Task: estimate the r²SCAN with a full core hole result for an O atom (of a hydroxyl; neighbours Ga at 1.98 Å (which has 5 O), In at 2.21 Å (5 O), In at 2.54 Å (6 O); H at 0.975 Å; 0.98 Å from the defect) at interstitial H (charge +1; as a hydroxyl; nearest metals Ga at 2.5 Å, In at 2.7 Å, In at 2.8 Å, Ga at 3.1 Å and In at 3.1 Å) in amorphous InGaZnO4 (remark: such values missed their lab check; a learned potential made the glass).
Answer: O K-edge NEXAFS onset shift referenced to the same atom without the defect 2.01 eV and change in oxygen K-edge X-ray absorption centroid energy from that of the same atom without the defect 0.79 eV

Task: estimate the PBE0-D3(BJ)/SMD//B3LYP-D4 result for the silicon nitride wet-etch step in which aqueous HF with acetic acid breaks the Si-N bond of the model cluster Si(OH)₃-NHSiH₃ (associative mechanism, 3 additional explicit waters, preformed etchant complex at 1 mol/L) (remark: this method missed its lab check; the change with temperature is unreliable; ωB97M-V's Si-N barriers are far below those from measured etch rates).
Answer: common logarithm of the transition-state theory (TST) rate per bond per second with 1 molar pre-associated etchant at 80 °C 5.8

Task: estimate the PBEsol ΔSCF on r²SCAN geometries result for C at an interstitial site in baddeleyite-type HfO₂ (charge +4, atom: O with 1 C at 1.39 Å and 3 Hf at 2.22 to 2.81 Å, 1.4 Å from the defect) (remark: such values missed their lab check).
Answer: ΔEB(O 1s) relative to the same site in the perfect lattice 2.87 eV and O 1s BE shift referenced to the mean over O sites in the pristine host 2.63 eV

Q: What does rev-vdW-DF2 give for interstitial W inside the layer in free-standing monolayer WSe2 (2H) under 4% biaxial tension (remark: such values missed their lab check)?
A: The (0/+) donor level above the valence band is 0.19 eV, the (0/+) donor level below the conduction band is 0.90 eV and the Fermi-level position of the +1/0 charge-state transition, with the vacuum level as zero is -5.23 eV.

Q: What does DFT-r2SCAN give for H at an interstitial site adjacent to N incorporated on the O sublattice in low quartz (SiO₂) (charge state +1, C1 symmetry)?
A: The H···O distance from the defect H atom to the nearest acceptor it points toward is 2.326 Å, the N–H bond length at the defect is 1.031 Å and the total spin magnetic moment is 1 Bohr magnetons.

Q: What does CCSD(T)//PBE0-D3(BJ) give for the gas-phase reaction Sc(OMe)3 + H2O → Sc(OH)(OMe)2 + MeOH (remark: not checked against measurements; the saddle lies below the separated products; the reactants first form a complex; the barrier from the reactants' complex may be much higher)?
A: The enthalpy of activation at 298 K (one step, relative to separated reactants) is -73.5 kJ/mol.

Task: estimate the harmonic transition-state theory on optB88-vdW//rev-vdW-DF2 result for the reaction AlH2(EtCp)* → AlH2* + (EtCp)* on Al/Ir-terminated IrAl(110) (remark: the same calculation in rev-vdW-DF2 missed its lab check on barriers; a bond is so stretched that an adsorbate may be little more than its pieces; the path may rise further; only an estimate, as no saddle converged).
Answer: log10(k_rev/s⁻¹) at 300 °C, per site at unit coverages 7.7

Q: What does ωB97M-V//ωB97X-D3(BJ) give for the gas-phase ion-pair process e⁻ + MgH(OH) → MgH⁺ + OH⁻ + e⁻ (remark: not checked against measurements)?
A: The 0 K thermochemical limit for the reaction is 9.92 eV.

Task: estimate the RPBE result for 6-atom W cluster on the Cu(111) surface (lowest-energy isomer identified, without surface reaction) (remark: the same calculation in r2SCAN+rVV10 missed its lab check; a larger cell may hold a lower, longer shape; rests on an intact structure that is metastable against reacting with the surface).
Answer: island binding energy per atom with respect to well-separated adatoms (> 0 if bound) 2.78 eV, reaction energy for cluster(N) → cluster(N−1) + isolated adatom, all adsorbed 3.51 eV, formation energy per metal atom (reference: bulk metal) 2.25 eV, per-atom atomisation energy of the adsorbed cluster into gas-phase atoms, leaving the clean slab 5.40 eV, splitting energy into 4-atom + 2-atom adsorbed clusters 3.53 eV and splitting energy into 3-atom + 3-atom adsorbed clusters 2.86 eV

Task: estimate the DFT-HSE06 result for C at an interstitial site in w-AlN (charge +1, spin 1/2, about Cs symmetry, nucleus: Al with 4 N at 1.84 to 1.91 Å, 1.91 Å from the atom with the most spin) (remark: the isotropic part lacks core polarization).
Answer: ²⁷Al isotropic hyperfine coupling constant -9.05 MHz and axial part b of the aluminum-27 hyperfine interaction (A∥ = A_iso + 2b) 0.76 MHz

Task: estimate the transition-state theory on RPBE//r²SCAN+rVV10 result for the reaction N-MoCl4* + NH3 + NH3 → N-MoCl3(NH2)* + NH3·HCl (co-reactant's ligand exchange; following N-H* + MoCl5 → N-MoCl4* + HCl; the grafted Mo is bonded to one N of the surface; one surface proton has also moved) on beta-Si₃N₄ (0001) surface, 6.0 NH₂/nm² + 6.0 NH/nm² (A = 1.50 nm² per surface cell) (remark: r2SCAN+rVV10 missed its lab check on barriers; the products lie above the transition state; the saddle may be that of another motion).
Answer: common logarithm of the rate constant in s⁻¹ for the adsorbed reactant to cross the barrier at 100 °C -0.5, common logarithm of the rate constant in s⁻¹ for the adsorbed reactant to cross the barrier at 200 °C 2.1, common logarithm of the rate constant in s⁻¹ for the adsorbed reactant to cross the barrier at 300 °C 3.7 and common logarithm of the rate constant in s⁻¹ for the adsorbed reactant to cross the barrier at 400 °C 4.9

Q: What does ωB97X-D3(BJ) give for gaseous GeOBr2⁻ (doublet, anion of: dibromooxogermanium)?
A: The ZPE is 0.110 eV.

Task: estimate the r²SCAN+rVV10//rev-vdW-DF2 result for the reaction of adsorbed MoO(NH₂)Cl₂ with adsorbed H to produce adsorbed MoO(NH₂)Cl and HCl on the Mo/N-terminated (001) surface of β-Mo₂N (remark: the same calculation in rev-vdW-DF2 missed its lab check; the program warned about an electronic state; only an estimate, as no saddle converged).
Answer: activation barrier with respect to the separately adsorbed reactants 2.75 eV

Q: What does ωB97X-D3(BJ) give for gaseous TaEtCl (name: chloro(ethyl)tantalum) (remark: a ground state's spin is unsure)?
A: The ZPE is 1.725 eV.

Task: estimate the r²SCAN+rVV10 result for a full inhibitor layer of acetic acid (bound by AcOH → C2H3O2* + H*) on clean C54-TiSi₂(001) (supercell area 1.57 nm², surface density 3.2 molecules per nm²) (remark: the slab has a lower form).
Answer: widest pinhole diameter upon removal of the most weakly adsorbed molecule 4.4 Å, fractional surface coverage by the molecules' van der Waals spheres 0.72, largest opening diameter 2.6 Å and mean top-atom height of the adsorbed molecules above the surface 3.8 Å

Q: What does r²SCAN+rVV10 give for wurtzite AlN with Sc on 16.7% of the cation sites ((0001) film at +1% biaxial strain, one quasi-random Al40Sc8N48 cell)?
A: The mean qB(Al) is 2.50 e, the mean qB(Sc) is 1.89 e and the mean qB(N) is -2.40 e.

Q: What does HISS + transition-state theory with a kT/h prefactor give for a regular Ga-O bond near the interface of Al2O3 on GaN(0001) (0.1 Å into the amorphous Al2O3 from interface 1, the Ga face, (0001), of GaN against Al2O3, total charge 0, reaction: Ga-O + H2 → Ga-H + H-O) (remark: one path at one site in one model; not checked against measurements)?
A: The base-10 logarithm of the zero-point-corrected forward rate in s⁻¹ at 125 °C is 1.8, the base-10 logarithm of the zero-point-corrected forward rate in s⁻¹ at 400 °C is 6.6, the log10 kr (s⁻¹, ZPE-corrected, T = 125 °C) is 8.9 and the log10 kr (s⁻¹, ZPE-corrected, T = 400 °C) is 10.8.

Task: estimate the RPBE//rev-vdW-DF2 result for SiCH₃* dissociation to CH₃* + Si* at the (110) surface of tungsten (remark: not checked against measurements).
Answer: energy of reaction with all species adsorbed separately 0.36 eV

Task: estimate the optB88-vdW//rev-vdW-DF2 result for the reaction Si2H6* → SiH3SiH2* + H* on Ru(0001) precovered with 1.9 acac per nm² (1.59 nm² cell, acac: acetylacetonate) (remark: the same calculation in rev-vdW-DF2 missed its lab check on clean surfaces' barriers; an adsorbate has partly split; it may split as it lands).
Answer: activation energy from the adsorbed reactant 0.01 eV

Task: estimate the DFT-r2SCAN result for a vacancy of Zn in wurtzite ZnO [P63mc] (net spin 3 μB at charge +1 and 2 μB at charge 0) (remark: one charge would lose its carrier to a band; depends on the cell's size; from an extrapolated curve; such barriers missed their lab check, and real ones can be far lower).
Answer: classical e⁻ capture barrier (CCD curve crossing, q_initial = +1) 1.60 eV

Task: estimate the r²SCAN+rVV10 result for the removal of one surface atom as SiBr4(g) on partially Br-substituted Si(110):H (one H per top Si atom, 7.2 H nm⁻² exchanged for Br) (surface area of 1.25 nm² per cell) (remark: not checked against measurements; a rebuilt layer, which a real surface needn't reach; an upper bound).
Answer: E_rem, lowest value among the sites found, any ligands sourced from the surface 5.27 eV

Task: estimate the DFT-PBEsol result for substitutional Mn on Co sites at the Σ11 (113)[1-10] STGB in fluorite CoSi₂ (2.13 solutes per nm² of boundary) (remark: the functionals differ on the solute's moment).
Answer: manganese solute magnetic moment 0.96 Bohr magnetons

Q: What does LC-ωPBE-D3(BJ)/SMD//B3LYP-D4 with no outer waters give for the ligand exchange [NbO(OH)₃(H₂O)₂] + C₆H₈O₇ → [Nb(C₆H₆O₇)(OH)₃] + 3 H₂O in water (ligand, in any protonation state: citrate) (remark: not checked against measurements, and ωB97M-V/SMD's mean absolute error on binding constants is 8.1 log units)?
A: The log_10 K (25 °C) is 10.4.

Task: estimate the r²SCAN+rVV10 result for an α-PbO₂-type (TiO₂)_8 cell with 4 Ti → Hf (SG P1, 1 SQS cell, unstressed) (remark: not checked against measurements; the α-PbO2-type cell's phonons weren't tested).
Answer: average Ti bond length 1.951 Å, ECN of Ti 5.5, average Hf bond length 2.069 Å and ECN of Hf 5.8